First-principles data

Q: What does r2SCAN meta-GGA give for AlZn3 (space group No. 123)?
A: The Zn 3d orbital occupancy per atom is 10, the zinc 3d band centre (filled states only, Fermi level at zero) is -7.89 eV, the Al 3p orbital occupancy per atom is 2.8 and the aluminum 3p band centre (filled states only, Fermi level at zero) is -4.52 eV.